film of Fm-3m TaC(100) on R-3m B(01-12)
functional: r2SCAN+rVV10 with HSE06 band edges
remark: this method failed a lab check: a barrier's change between two metals on one substrate
Schottky barrier to the conduction band: 1.43 eV
Schottky barrier to the valence band: 0.622 eV

P4_2/mbc PdSe(110)/I-42d CuInSe2(101)
functional: r2SCAN+rVV10
separation work: 0.421 J/m²
d_min (film–substrate): 2.32 Å
interface dipole Δ: 0.211 eV

R-3m Ba3V2O8(01-12) on I-42d CuInS2(110)
functional: r2SCAN+rVV10 with HSE06 band edges
valence band offset Ev(Ba3V2O8) − Ev(CuInS2): -2.76 eV
conduction band offset Ec(Ba3V2O8) − Ec(CuInS2): 1.40 eV

Im-3 IrAs3(100) on Pm-3m SrTiO3(100)
functional: r2SCAN+rVV10
separation work: 0.784 J/m²
d_min (film–substrate): 1.85 Å
interface dipole Δ: 3.61 eV

BeO(10−10)/Ir(111) interface
functional: r2SCAN+rVV10
interfacial distance: 2.43 Å

P-4m2 Si3Ge(112) [diamond structure (110)] on F-43m YPtSb(110)
functional: r2SCAN+rVV10 with HSE06 band edges
valence band offset Ev(Si3Ge) − Ev(YPtSb): -0.707 eV
conduction band offset Ec(Si3Ge) − Ec(YPtSb): -0.524 eV

Pnma TiB(210)/Pnma TiSi(001)
functional: r2SCAN+rVV10
separation work: 3.69 J/m²
d_min (film–substrate): 2.00 Å
work function of TiB minus that of TiSi: 0.341 eV

P6_3/mmc Ti3SiC2(0001)/P6_3/mmc Ti(0001)
functional: r2SCAN+rVV10
separation work: 6.25 J/m²
d_min (film–substrate): 2.68 Å
work function of Ti3SiC2 minus that of Ti: 0.744 eV

TiV3C4 [Pm-3m, #221]
functional: DFT (r2SCAN)
mean atomic volume: 9.2 Å3/atom

film of P-6m2 MoC(11-20) on I-42m Zr3GeO8(101)
functional: r2SCAN+rVV10 with HSE06 band edges
remark: this method failed a lab check: a barrier's change between two metals on one substrate
Schottky barrier to the conduction band: 1.64 eV
Schottky barrier to the valence band: 4.07 eV

Fm-3m Cu(111)/Fm-3m Au(111)
functional: r2SCAN+rVV10
separation work: 2.87 J/m²
d_min (film–substrate): 2.50 Å
work function of Cu minus that of Au: -0.348 eV

Nb(110)/ML SnO junction
functional: r2SCAN+rVV10 with HSE06 band edges
remark: this method failed a lab check: a barrier's change between two contacts, against spectra
Schottky barrier to the conduction band: 1.58 eV
Schottky barrier to the valence band: 2.41 eV

F-43m SiC(111)B covered by P6_3/mmc WS2(0001)
functional: r2SCAN+rVV10 with HSE06 band edges
valence band offset Ev(WS2) − Ev(SiC): 0.162 eV
conduction band offset Ec(WS2) − Ec(SiC): -0.558 eV

WSSe on SiH
functional: r2SCAN+rVV10 with HSE06 band edges
conduction band offset Ec(WSSe) − Ec(SiH): -0.671 eV

Pm-3n Nb3Sn(100)/Cmce Bi2TeO6(010)
functional: r2SCAN+rVV10
remark: this method failed a lab check: work of separation
separation work: 3.68 J/m²

film of P4/mmm Ba2Nb5O9(001) on 6H SiC(10-10)
functional: r2SCAN+rVV10 with HSE06 band edges
remark: this method failed a lab check: a barrier's change between two metals on one substrate
Schottky barrier to the conduction band: 1.67 eV
Schottky barrier to the valence band: 1.25 eV